Computed values

| formula | symmetry | case | method | remark | result |
|---|---|---|---|---|---|
| Ta3Pd | Cmmm | (100) surface, 6.9 Å film | HSE06 | doubtful: it includes the strain energy of another functional's geometry | E_surf 2.75 J m-2 |
| Pt4Cu3Sn | I4/mmm | neutral Cu vacancy (VCu) (next to 4 Cu and 8 Pt), periodic cell with 32 atoms | BEEF-vdW | - | electronic DOS in a window of about ±0.4 eV centered on the Fermi energy 0.396 states/eV per atom |
| Ag2InGaTe4 | I-42m | neutral Ag antisite on the Ga site (AgGa), relative to the pure elements, supercell of 32 atoms | PBEsol | - | formation energy E_f 1.19 eV |
| In3Ga2Sn2(100) surface | C2/m | thickness t = 5.1 Å | r²SCAN | - | electronic DOS in a window of about ±0.2 eV centered on the Fermi energy 0.515 states/eV per atom |
| In6AlP6Sb | R3m | neutral Sb-on-P antisite (site 6 of 6), 42-atom cell | r²SCAN | - | average outward breathing displacement of the defect's nearest neighbours 0.189 Å; largest displacement of a host atom 0.194 Å |
| HfZr2TiSi8 | Amm2 | neutral Hf antisite on the Zr site (HfZr), periodic cell with 36 atoms | r2SCAN+SOC | - | electronic DOS in a window of about ±0.4 eV centered on the Fermi energy 0.255 states/eV per atom |
| UGeO4 | I41/a | (001) surface, 11.0 Å film | r²SCAN | - | ionization energy 4.85 eV |
| Hf3ZrS5Te3 | Pm | neutral Hf vacancy (VHf) (4-fold site), relative to the pure elements, supercell of 24 atoms | r2SCAN+D3(BJ) | - | formation energy E_f 5.90 eV |
| LaYPd2In4 | Amm2 | - | MACE-MPA-0 (machine-learned potential) | - | lowest zone-center optical phonon frequency (negative if imaginary) 59.03 cm⁻¹ |
| Al8C3N4 | R-3m | Sn substituting for Al (next to 1 C and 3 N), 1 in 24 | LDA | doubtful: it includes the strain energy of another functional's geometry | substitutional energy 2.99 eV |
| Be2Zn3Se5 | R3m | - | sX-LDA | - | calculated minimum direct band gap 2.813 eV |
| TiTaNb | I4mm | - | PBEsol | - | bulk modulus B_0 159 GPa |